First-principles data

Crystal, Symmetry, Case, Theory, Hole mass (harmonic mean over directions) [m_e], Energy relative to the unstrained cell [meV/atom], "Uniaxial stress, positive in tension [GPa]"
Y2ScInN4, Cm, "-2.25% uniaxial strain along [100], other dimensions held", PBE, 0.622, 7.264, -7.493